Simulation summary

RPA@r2SCAN run on Mo4GeC2P (P-6m2, no. 187) finished: ΔEf = -0.1 eV atom⁻¹
DFT-PBEsol run on Pb7SnS6Se2 (P2/m, no. 10), biaxial ε∥ = +3%, (100) plane finished: volume per atom = 27 Å3/atom
r2SCAN+rVV10 run on Ga2BN2Sb (P3m1) finished: ΔEf = -0.1 eV atom⁻¹
DFT-r2SCAN run on LaCeCu2Si2 (P-6m2, no. 187) finished: DOS near EF (about ±0.4 eV) = 0.712 states/eV per atom, spin polarisation in the vicinity of the Fermi level = 37.74 %, maximum site-projected spin moment = 0.910 Bohr magnetons
DFT-r2SCAN run on HfNi7 (P-6m2, no. 187) finished: mass density = 10.57 g/cm^3, mean nearest-neighbor separation = 2.473 Å, lattice parameter along the a axis = 5.096 Å, unit-cell parameter c = 4.117 Å, average distance from the Hf site to its 12 nearest neighbors = 2.566 Å
RPA@r2SCAN run on Ti3PO2 (P-3m1, no. 164) finished: ΔEf = -1.9 eV atom⁻¹
DFT-PBEsol run on CoAuInSb (Pmn21, no. 31) finished: calculated band gap Eg = 0.0 eV
DFT-r2SCAN run on Co2Al3 (P-3m1, no. 164) finished: mass density = 4.959 g/cm^3, mean nearest-neighbor separation = 2.402 Å, lattice parameter along the a axis = 3.987 Å, unit-cell parameter c = 4.835 Å, average Al-site bond length (first coordination sphere) = 2.594 Å